Calculated properties

a slab model of the orthorhombic Pca21 ZrO$_2$ (010) surface (free-standing, 6 cation layers) (ε$_{biaxial}$ = +1.5%, bare slab, polar axis ∥ [001]) was studied in r2SCAN+rVV10 (remark: not checked against measurements; it may have no barrier to the lower form; only metastable), where its E$_{rel}$ with respect to the lowest minimum located for this film equals 41 meV per cation. a free-standing (101) film of 5 cation layers cut from tetragonal (P42/nmc) HfO2 (indexed on a 3.6 × 3.6 × 5.2 Å cell, with 3 NH3 taken up on each face per 45 Å² cell) was studied in r2SCAN+rVV10 (remark: not checked against measurements; it may have no barrier to the lower form; only metastable), where its E$_{rel}$ with respect to the lowest minimum located for this film equals 17 meV per cation.